Simulation summary

Ag₂PbS₃ in Cmc2₁ was studied in PET-OMat-S (machine-learned potential), where its K0 equals 46 GPa.
CrNi₂Ga in P4/mmm was studied in GGA-PBEsol, where its K0 equals 177 GPa.
Within GGA-PBEsol, Ti₄GaC₂Se in P6̄m2 is found to have a K0 of 159 GPa.
Within GGA-PBEsol, MgCd₃SeTe₃ in P3m1 is found to have a K0 of 42 GPa.
Within MACE-MPA-0 (machine-learned potential), Pt5Ge in C2/m is found to have a K0 of 217 GPa.
312 MAX phase Hf₃SnC₂ was studied in PET-MAD-S 1.6 (machine-learned potential), where its K0 equals 144 GPa.
Within PET-OMat-S (machine-learned potential), LaIn₂BiTe₄ in P2/m is found to have a K0 of 25 GPa.
Within GGA-PBEsol, MgAu5Sn in P4/mmm is found to have a K0 of 113 GPa.